Calculated properties

an M-phase (P21/c) ZrO2 (100) film with 6 layers of metal ions and vacuum on both sides (H2O adsorbed on both faces, 3 per 28 Å² on each) was studied in r2SCAN+rVV10 (remark: not checked against measurements; some molecules are loosely bound and turn easily; sensitive to the arrangement of H; the k-mesh can miss a band edge), where its electron affinity (from the bulk band edge, mean of both faces) equals 2.40 eV.